First-principles data

[PET-OMat-S (machine-learned potential)] Au4Zn3 (space group I4/mmm, No. 139): stiffness matrix element C11 = 90.32 GPa, stiffness matrix element C12 = 94.51 GPa, stiffness matrix element C13 = 101.2 GPa, stiffness matrix element C33 = 154.2 GPa, stiffness matrix element C44 = 20.29 GPa
[PBEsol] Na2GaF5 (space group P4/mmm, No. 123) (remark: doubtful: the cell is unstable against strain in DFT): stiffness matrix element C11 = 52.89 GPa, stiffness matrix element C12 = 4.99 GPa, stiffness matrix element C13 = 8.20 GPa, stiffness matrix element C33 = 139.4 GPa, stiffness matrix element C44 = -20.04 GPa
[PET-MAD-S 1.6+D3(BJ) (machine-learned potential)] PSCl (space group P3m1): stiffness matrix element C11 = 0.33 GPa, stiffness matrix element C12 = 132.2 GPa, stiffness matrix element C13 = 6.84 GPa, stiffness matrix element C33 = 36.10 GPa, stiffness matrix element C44 = 11.59 GPa
[r2SCAN] FeGa2Si (space group P63/mmc, No. 194) (remark: doubtful: the cell is unstable against strain in DFT): stiffness matrix element C11 = 188.2 GPa, stiffness matrix element C12 = 221.0 GPa, stiffness matrix element C13 = 63.37 GPa, stiffness matrix element C33 = 240.1 GPa, stiffness matrix element C44 = 36.63 GPa
[PBEsol] Rb2InBr5 (space group P4/mmm, No. 123): stiffness matrix element C11 = 23.36 GPa, stiffness matrix element C12 = 2.09 GPa, stiffness matrix element C13 = 4.15 GPa, stiffness matrix element C33 = 42.56 GPa, stiffness matrix element C44 = -0.61 GPa, highest Γ-point phonon frequency of the simulation cell = 195.6 cm⁻¹
[PBEsol] Au4GaAl3 (space group P4/mmm, No. 123) (remark: doubtful: the cell is unstable against strain in DFT): stiffness matrix element C11 = 145.2 GPa, stiffness matrix element C12 = 95.86 GPa, stiffness matrix element C13 = 114.0 GPa, stiffness matrix element C33 = 130.1 GPa, stiffness matrix element C44 = -28.84 GPa
[PBEsol] Sr2FeAgO6 (space group R-3, No. 148) (remark: doubtful: the cell is unstable against strain in DFT): stiffness matrix element C11 = 28.77 GPa, stiffness matrix element C12 = 297.6 GPa, stiffness matrix element C13 = 97.74 GPa, stiffness matrix element C33 = 214.6 GPa, stiffness matrix element C44 = -146.0 GPa
[PBEsol] SrAg2P2 (space group I4/mmm, No. 139) (remark: doubtful: the cell is unstable against strain in DFT): stiffness matrix element C11 = 138.0 GPa, stiffness matrix element C12 = 33.79 GPa, stiffness matrix element C13 = 67.21 GPa, stiffness matrix element C33 = 114.2 GPa, stiffness matrix element C44 = -43.89 GPa
[rVV10] Au2RuBr6 (space group R-3, No. 148) (remark: doubtful: the cell is unstable against strain in DFT): stiffness matrix element C11 = 29.29 GPa, stiffness matrix element C12 = 65.16 GPa, stiffness matrix element C13 = 16.71 GPa, stiffness matrix element C33 = 28.72 GPa, stiffness matrix element C44 = -7.66 GPa
[PBEsol] CsKSe6At2 (space group R3, No. 146): stiffness matrix element C11 = 11.21 GPa, stiffness matrix element C12 = 10.89 GPa, stiffness matrix element C13 = 4.16 GPa, stiffness matrix element C33 = 6.47 GPa, stiffness matrix element C44 = 1.78 GPa
[PET-MAD-S 1.6 (machine-learned potential)] TiNbSb (space group I4/mmm, No. 139): stiffness matrix element C11 = 120.3 GPa, stiffness matrix element C12 = 131.1 GPa, stiffness matrix element C13 = 73.75 GPa, stiffness matrix element C33 = 243.3 GPa, stiffness matrix element C44 = 44.55 GPa
[PBEsol] NaOsF6 (space group R-3, No. 148) (remark: doubtful: the cell is unstable against strain in DFT): stiffness matrix element C11 = 9.19 GPa, stiffness matrix element C12 = 30.37 GPa, stiffness matrix element C13 = 11.77 GPa, stiffness matrix element C33 = 26.81 GPa, stiffness matrix element C44 = 5.62 GPa
[PBEsol] InSnSb (space group F-43m, No. 216) (remark: doubtful: the cell is unstable against strain in DFT): stiffness matrix element C11 = 37.27 GPa, stiffness matrix element C12 = 42.44 GPa, stiffness matrix element C44 = -12.74 GPa
[HISS] Ba3NAs (space group P63/mmc) (remark: doubtful: the cell is unstable against strain in DFT): stiffness matrix element C11 = 69.02 GPa, stiffness matrix element C12 = 15.75 GPa, stiffness matrix element C13 = 9.17 GPa, stiffness matrix element C33 = 85.81 GPa, stiffness matrix element C44 = -10.25 GPa
[SevenNet-l3i5 (machine-learned potential)] LaInSe2 (space group R3m, No. 160): stiffness matrix element C11 = 47.64 GPa, stiffness matrix element C12 = 25.21 GPa, stiffness matrix element C13 = 14.82 GPa, stiffness matrix element C33 = 28.71 GPa, stiffness matrix element C44 = -0.23 GPa
[PET-OMAD-S (machine-learned potential)] MgTlAs (space group P4/nmm, No. 129): stiffness matrix element C11 = 63.27 GPa, stiffness matrix element C12 = 25.50 GPa, stiffness matrix element C13 = 30.84 GPa, stiffness matrix element C33 = 44.45 GPa, stiffness matrix element C44 = -4.11 GPa
[PET-OMat-S (machine-learned potential)] ZrPbO4 (space group I41/a, No. 88): stiffness matrix element C11 = 304.2 GPa, stiffness matrix element C12 = 103.0 GPa, stiffness matrix element C13 = 84.49 GPa, stiffness matrix element C33 = 215.2 GPa, stiffness matrix element C44 = 25.46 GPa
[PET-OMat-S (machine-learned potential)] K3NbSe4 (space group I-43m, No. 217): stiffness matrix element C11 = 33.98 GPa, stiffness matrix element C12 = 5.49 GPa, stiffness matrix element C44 = -1.26 GPa
[PBEsol] CeAu2Al (space group Fm-3m, No. 225) (remark: doubtful: the cell is unstable against strain in DFT): stiffness matrix element C11 = 138.7 GPa, stiffness matrix element C12 = 94.73 GPa, stiffness matrix element C44 = -17.95 GPa
[PET-OMat-S (machine-learned potential)] Zn2Ga2Sn (space group P-3m1, No. 164): stiffness matrix element C11 = 51.15 GPa, stiffness matrix element C12 = 46.44 GPa, stiffness matrix element C13 = 49.10 GPa, stiffness matrix element C33 = 72.61 GPa, stiffness matrix element C44 = 7.15 GPa
[SevenNet-l3i5 (machine-learned potential)] Rh3Zn2Sb (space group P-3m1, No. 164): stiffness matrix element C11 = 210.2 GPa, stiffness matrix element C12 = 158.2 GPa, stiffness matrix element C13 = 128.4 GPa, stiffness matrix element C33 = 199.2 GPa, stiffness matrix element C44 = 14.21 GPa
[EAM (force field)] Cu2Ta3 (space group P-3m1, No. 164): stiffness matrix element C11 = 125.0 GPa, stiffness matrix element C12 = 164.9 GPa, stiffness matrix element C13 = 88.36 GPa, stiffness matrix element C33 = 191.2 GPa, stiffness matrix element C44 = 3.77 GPa
[PBEsol] AgBSe2 (space group I-42d) (remark: doubtful: the cell is unstable against strain in DFT): stiffness matrix element C11 = 125.7 GPa, stiffness matrix element C12 = 75.13 GPa, stiffness matrix element C13 = 71.72 GPa, stiffness matrix element C33 = 90.26 GPa, stiffness matrix element C44 = -21.51 GPa
[PET-MAD-S 1.6 (machine-learned potential)] AgAsSe (space group P-3m1, No. 164): stiffness matrix element C11 = 52.24 GPa, stiffness matrix element C12 = 56.03 GPa, stiffness matrix element C13 = 41.67 GPa, stiffness matrix element C33 = 88.36 GPa, stiffness matrix element C44 = 13.37 GPa